intermetallic MgAg2Ga (P4/mmm) by r2SCAN → Ag 4d partial density of states at the Fermi level per eV per Ag atom 0.040, Ga 4s partial density of states at the Fermi level per eV per Ga atom 0.13, Ga 4p partial density of states at the Fermi level per eV per Ga atom 0.40